Simulation summary

compound & space group & case & theory & remark & result \\
\hline
BaMgPH & P4/nmm & - & SCAN+rVV10 & - & CBM effective mass 0.63 m₀ \\
Fe2InN & P6_3/mmc & - & DFT (PBEsol) & - & formation enthalpy -0.04 eV/atom \\
GdCoSn2 & Cmmm & - & MACE-MPA-0 (machine-learned potential) & - & atomic volume 22.3 A^3/atom \\
GdCoAl2 & Cmmm & - & MACE-MPA-0 (machine-learned potential) & - & frequency of the lowest Γ-point optical mode (negative values denote imaginary frequencies) 61.67 1/cm \\
MgPbSSe & R3m & - & DFT (PBEsol) & - & atomic volume 22.9 A^3/atom \\
RuPd4Zn5 & P4/mmm & - & PET-MAD-S 1.6 (machine-learned potential) & - & atomic volume 13.8 A^3/atom \\
Co3Ni2Cu & P4mm & - & DFT (PBEsol) & - & formation enthalpy 0.05 eV/atom \\
Fe9Al8In4 & P1 & (100) in-plane biaxial strain of +0.75% & DFT (r2SCAN) & - & calculated band gap 0.00 eV \\
Hf3Ir2PdZnIn2 & Amm2 & - & DFT (r2SCAN) & - & formation enthalpy -0.74 eV/atom \\
A15 V3Co & - & +1% uniaxial deformation along [110] & DFT (r2SCAN) & doubtful: the average over energy may be far from the value at the Fermi level itself, and can even change the other way & D(E) averaged from about 0.2 eV below to about 0.2 eV above EF 0.649 states/eV per atom \\
SrPdNiGa5 & Imm2 & under +2.25% shear between [100] and [001] & DFT (PBEsol) & - & D(E) averaged from about 0.2 eV below to about 0.2 eV above EF 0.297 states/eV per atom; strain-induced change in total energy 1.067 meV atom⁻¹; shear stress 0.871 GPa \\
Zr2NiS4 & Cm & -3% uniaxial strain along [010] & DFT (r2SCAN) & - & strain-induced change in total energy 8.937 meV atom⁻¹; σ (uniaxial, tension positive) -4.860 GPa \\
La2Ni3ZnSb4 & P-4m2 & -0.5% uniaxial deformation along [110] & OFR2 & doubtful: the average over energy may be far from the value at the Fermi level itself, and can even change the other way & D(E) averaged from about 0.2 eV below to about 0.2 eV above EF 0.394 states/eV per atom \\
Al4GeSb2Se & I-42m & keeping the Ga4GeSb2Se lattice & hybrid DFT (HSE06) & - & calculated band gap 1.38 eV \\
Ti5MnRh4 & P4/mmm & - & PET-OMat-S (machine-learned potential) & - & C44 57.37 GPa; Poisson's ratio (Voigt–Reuss–Hill average) 0.364; longitudinal acoustic velocity (polycrystalline average) 5.610 km s⁻¹; transverse elastic wave velocity in the polycrystal 2.590 km s⁻¹; Debye temperature ΘD from the average sound velocity 355.5 K \\
211 MAX phase Zr2AlC & - & - & MACE-MPA-0 (machine-learned potential) & - & C44 86.33 GPa; Poisson's ratio (Voigt–Reuss–Hill average) 0.243; longitudinal acoustic velocity (polycrystalline average) 6.751 km s⁻¹; transverse elastic wave velocity in the polycrystal 3.935 km s⁻¹; Debye temperature ΘD from the average sound velocity 502.8 K \\
Sn3Si4Ge7 & R3m & R3m configuration, 29% heteroatomic pairs & DFT (PBEsol) & - & D(E) averaged from about 0.4 eV below to about 0.4 eV above EF 0.100 states/eV per atom \\
Pt4NiAl2Ru3 & Amm2 & - & DFT (r2SCAN) & - & calculated band gap 0.00 eV \\
Mn2Fe3GaS8 & R-3m & - & MACE-MPA-0 (machine-learned potential) & - & shear modulus (VRH average) 32.47 GPa; aggregate Young's modulus Y (VRH) 81.83 GPa; C11 91.93 GPa; C12 32.88 GPa; C13 34.47 GPa; C33 130.5 GPa \\
Zr3Ni4Ge2Si2 & Immm & - & BLYP & - & D(E) averaged from about 0.4 eV below to about 0.4 eV above EF 0.414 states/eV per atom \\
Sn7Ge5Si2 & Cm & - & DFT (PBEsol) & - & formation enthalpy 0.06 eV/atom \\
SrCu2PbSb2 & P-3m1 & - & hybrid DFT (HSE06) & - & bulk modulus 53 GPa \\
Ag3Cu2NiSn2 & R3m & - & DFT (r2SCAN) & - & unit cell dimension a 4.485 angstrom; unit cell dimension c 22.43 angstrom; calculated density 9.522 g/cm^3; mean distance to the closest neighbouring atom 2.655 angstrom \\
Ti2IrSi2 & P4/mbm & - & DFT (r2SCAN) & - & formation enthalpy -0.97 eV/atom \\
Be2GeSiAs4 & P1 & - & DFT (PBEsol) & - & atomic volume 19.3 A^3/atom \\
HfNb6C2N5 & Imm2 & at a pressure of 12 GPa & hybrid DFT (HSE06) & - & calculated band gap 0.00 eV \\
Cr13CoIr2 & P4/mmm & - & DFT (r2SCAN) & doubtful & formation enthalpy 0.00 eV/atom \\
C6H10Cl4N4Sn & P-1 & - & HSE06+D3 & - & longest H bond length in the first coordination shell 1.079 angstrom \\
Hg4ZnSeTe4 & R3m & +1% uniaxial strain along [0001] & PBE0-1/3 & - & calculated band gap 1.02 eV \\
BePbN2 & I-42d & - & MS0 & - & direction-averaged hole mass mh (harmonic mean) 0.266 m₀ \\
Kr (krypton) & Fm-3m & (111) in-plane biaxial strain of +3% & r²SCAN+D3(BJ) & - & atomic volume 48.5 A^3/atom \\
YHfCoGe2 & I-4m2 & - & MGGAC & - & D(E) averaged from about 0.2 eV below to about 0.2 eV above EF 0.607 states/eV per atom; spin polarization near the Fermi level -17.10 %; maximum local spin moment 1.720 μ_B \\